Simulation summary

| Crystal | Space group | Method | Computed lowest direct bandgap [eV] |
|---|---|---|---|
| MgCd2O3 | P3m1 | DFT (PBE) | 0.248 |